{"compound": "K2TaSbO6", "space_group": "C2/m", "method": "r2SCAN", "net magnetic moment [μB per atom]": 0.00}